* amorphous InGaZnO4 (cooled at 270 K/ps), In atom (bonded to 5 O; 3.95 Å from the defect) at an O vacancy holding one H (charge -1; as H on metal; the missing O was bonded to 2 In and 1 Ga; nearest metals In at 1.8 Å, Ga at 2.1 Å, In at 2.4 Å, In at 3.5 Å and Ga at 3.5 Å): DFT-r2SCAN (remark: not checked against measurements; a learned potential made the glass; it may ionize in a larger cell; metals trap two of the electrons, and in HSE06 such forms are almost never as stable as charge +1; without the cell's charged background, about 0.2 eV higher per unit of positive charge; with the core hole its sign may differ) initial-state chemical shift of the In 1s binding energy from its mean in the defect-free film -0.02 eV, initial-state indium 1s core-electron binding energy minus that of the same atom without the defect 0.07 eV
* amorphous In-Zn oxide (In:Zn = 1:1), In atom (neighbours O at 2.04, 2.06 and 2.10 Å; H at 1.75 Å; nearest metal Zn at 2.97 Å; 1.75 Å from the defect) at interstitial H (charge -1; as H on metal; nearest metals In at 1.7 Å, In at 1.9 Å, In at 2.7 Å, In at 2.8 Å and In at 3.4 Å): DFT-r2SCAN (remark: not checked against measurements; a learned potential made the glass; usually not the lowest form at this charge; without the cell's charged background, about 0.2 eV higher per unit of positive charge; with the core hole its sign may differ) initial-state chemical shift of the In 1s binding energy from its mean in the defect-free film 0.59 eV, initial-state indium 1s core-electron binding energy minus that of the same atom without the defect 0.21 eV
* amorphous In-Ga-Zn oxide (In:Ga:Zn = 4:2:3), In atom (bonded to 5 O; 3.16 Å from the defect) at interstitial H (charge -1; as H on metal; nearest metals Zn at 1.8 Å, In at 1.9 Å, Zn at 3.0 Å, Zn at 3.1 Å and In at 3.2 Å): DFT-r2SCAN (remark: not checked against measurements; a learned potential made the glass; usually not the lowest form at this charge; without the cell's charged background, about 0.2 eV higher per unit of positive charge; with the core hole its sign may differ) initial-state chemical shift of the In 1s binding energy from its mean in the defect-free film -0.31 eV, initial-state indium 1s core-electron binding energy minus that of the same atom without the defect -0.12 eV
* amorphous indium gallium zinc oxide with an atomic ratio of In:Ga:Zn = 5:1:3, In atom (bonded to 5 O; 3.90 Å from the defect) at an O vacancy holding one H (charge +1; as H on metal; the missing O was bonded to 2 In and 1 Zn; nearest metals In at 2.1 Å, In at 2.1 Å, Zn at 2.2 Å, In at 3.2 Å and Zn at 3.2 Å): DFT-r2SCAN (remark: not checked against measurements; a learned potential made the glass; without the cell's charged background, about 0.2 eV higher per unit of positive charge; with the core hole its sign may differ) initial-state chemical shift of the In 1s binding energy from its mean in the defect-free film 0.08 eV, initial-state indium 1s core-electron binding energy minus that of the same atom without the defect 0.02 eV